Simulation summary

We ran PBEsol on HSE06 geometries on Y_Ge in α-quartz germania (charge +1, spin 1, about C1 symmetry, nucleus: Ge with 4 O at 1.73 to 1.78 Å, 1.78 Å from the atom with the most spin) (remark: a lower, rearranged state exists; the ground state is unsure) and found that its ⁷³Ge quadrupolar coupling constant is -9.71 MHz and its Voronoi spin population of the atom is -0.007 electrons.